Computed values

At the r²SCAN on r²SCAN+rVV10 geometries level, a surface Al atom (bonded to 3 N, and to Cl of the adsorbate; 0.1 Å below the adsorbate-free surface's top heavy atom) beside intact adsorbed SiMe3Cl on bare AlN(10-10) (coverage 1.08 per nm²) (remark: at best metastable, as a reacted form is lower) shows an initial-state Bader charge of Al (no core hole) of 2.38 e and a Bader charge of Al with the core hole (hole charge included) of 2.61 e.
According to r²SCAN+rVV10, a T-phase (P42/nmc) HfO2 (101) film with 5 layers of metal ions and vacuum on both sides (indexed on a 3.6 × 3.6 × 5.2 Å cell, with 1 × (O added as a peroxide) on each face per 45 Å² cell) (remark: the same calculation in HSE06 missed its lab check; the k-mesh can miss a band edge) has a mean bulk-based ionization potential (IP) of the top and bottom surfaces of 8.28 eV.
According to a collision-limit estimate on CCSD(T)//PBE0-D3(BJ), the gas-phase reaction [SrMe2]2 → 2 SrMe2 (remark: not checked against measurements) has an upper limit of log10 k∞ (k∞ in s⁻¹) at 200 °C of -7.9, an upper limit of log10 k∞ (k∞ in s⁻¹) at 300 °C of -3.3 and an upper limit of log10 k∞ (k∞ in s⁻¹) at 400 °C of -0.1.
At the rev-vdW-DF2 level, ring-C6 adsorbed on Si-terminated NbSi2(10-12) (ring-C6: a ring of bare carbon atoms) (remark: this method missed its lab check; the surface itself rearranges) shows a formation energy relative to CH4(g) and H2(g) of 9.71 eV.
At the harmonic transition-state theory on rev-vdW-DF2 level, the reaction Ru(CH2CHCH2)2(cod)* + O* → Ru(CH2CHCH2)(CH2CCH2)(cod)* + OH* on Ru(0001) (cod: 1,5-cyclooctadiene) (remark: this method missed its lab check on barriers; a bond is so stretched that an adsorbate may be little more than its pieces) shows a lg(k_rev/s⁻¹) at 300 °C, site-normalised, unit coverages of -11.6.
At the PBEsol ΔSCF on HSE06 geometries level, an O atom (bonded to 2 Si at 1.63 to 1.66 Å with an angle of 145°; 2.5 Å from the defect's centre; 0.1 Å into the Si from the interface) at a regular Si-Si bond with added S (charge 0; 1.5 Å into the Si from the interface) in a stack of SiO2 on Si(001) (model 3) (remark: atoms' shifts narrowly missed their lab check; one small model of the interface; includes this model's interface dipole) shows an O 1s BE shift (reference: mean peak position inside the amorphous SiO2, defect absent) of -0.90 eV, an initial-state O 1s CLS vs. the mean line of the defect-free a-SiO2 interior of 0.42 eV and a core-hole screening part of the oxygen 1s XPS peak shift from the mean position inside the defect-free amorphous SiO2 layer of -1.32 eV.
At the harmonic transition-state theory on r²SCAN+rVV10//rev-vdW-DF2 level, bond cleavage in NH3* yielding NH2* and H* on the (111) facet of Ir after preadsorption of 1.2 C5H4Et per nm² (1.61 nm² cell) (remark: the same calculation in rev-vdW-DF2 missed its lab check on clean surfaces' barriers) shows a log10 of the forward rate coefficient in s⁻¹ at 200 °C of 1.1, a log10 of the forward rate coefficient in s⁻¹ at 300 °C of 3.1, a log10 of the forward rate coefficient in s⁻¹ at 400 °C of 4.5 and a lg(k_rev/s⁻¹) at 300 °C, site-normalised, unit coverages of 5.9.
At the transition-state theory on RPBE//r²SCAN+rVV10 level, the reaction SnCl2(g) → SnCl2* (addition to dangling bonds; the Sn atom bridges the two sites) at two bonded surface atoms (bare Si and bare Si) on Si(110) surface with its remaining dangling bonds terminated by H (1.25 nm² cell) (remark: r2SCAN+rVV10 missed its lab check on barriers; a barrierless path may exist; a lower path may exist) shows a log10 of the reaction rate per free site in s⁻¹ from the gas at 1 Torr and 800 °C of 1.6, a log10 of the reaction rate per free site in s⁻¹ from the gas at 1 Torr and 1000 °C of 1.6, a log₁₀ of the first-order rate constant for reaction from the adsorbed state, in s⁻¹, at 400 °C of 11.4, a log₁₀ of the first-order rate constant for reaction from the adsorbed state, in s⁻¹, at 600 °C of 11.7 and a log₁₀ of the first-order rate constant for reaction from the adsorbed state, in s⁻¹, at 800 °C of 11.8.
At the ωB97M-V//ωB97X-D3(BJ) level, gaseous PtOCl (name: chlorooxoplatinum) (remark: a ground state's spin is unsure; spin-contaminated) shows a relative electronic energy of the quartet state (doublet = 0) of -0.03 eV.
According to optB88-vdW//rev-vdW-DF2, W(CH3C(CH2)(CH3)N)((CH3)3CN)(N(CH3)2)2 adsorbed on W(110) (remark: the same calculation in rev-vdW-DF2 missed its lab check) has a formation energy (reference phases: W(s), CH4(g), NH3(g), H2(g)) of 5.19 eV.
At the RPBE//rev-vdW-DF2 level, Si3H8 on Si-terminated tetragonal MoSi2(112) with 16.9 preadsorbed Si atoms/nm² (1.24 nm² cell) (remark: the same calculation in rev-vdW-DF2 missed its lab check on clean surfaces; the surface itself rearranges; the layer rearranges into a lower form than its reference; the layer has a lower arrangement that the search missed) shows an Ead (negative = bound) of 0.42 eV and a change in adsorption energy relative to the clean surface (positive = weaker binding) of 0.14 eV.
At the r²SCAN+rVV10//rev-vdW-DF2 level, MoCl3 on Si-terminated Mo3Si(110) (remark: the same calculation in rev-vdW-DF2 missed its lab check on binding energies) shows an adsorption Gibbs free energy ΔG_ads(T, p) at T = 200 °C and p = 10 Pa, harmonic approximation of -2.43 eV, an adsorption Gibbs free energy ΔG_ads(T, p) at T = 300 °C and p = 10 Pa, harmonic approximation of -2.14 eV and an adsorption Gibbs free energy ΔG_ads(T, p) at T = 400 °C and p = 10 Pa, harmonic approximation of -1.86 eV.